First-principles data

Crystal, Symmetry, System, Theory, Result
orthorhombic CoFe2Si3, "Cmmm, #65", -, r2SCAN, ρ_calc 6.83 g/cc; formation energy ΔE_cp relative to the most competing phases 84 meV per atom; atomization energy per atom 4.95 eV/atom; Fermi-level density of states 0.32 per eV per atom
cubic In26LiP26W(110) surface, "F-43m, #216", -, r²SCAN+rVV10, ionization potential (IP) 5.42 eV
tetragonal Mg2P4SiSn, "I-4, #82", -, r2SCAN, ρ_calc 2.90 g/cc; formation energy ΔE_cp relative to the most competing phases 4 meV per atom; atomization energy per atom 3.58 eV/atom
Ca3Au, Pnma, (021) surface, r2SCAN, surface energy 0.59 J/m²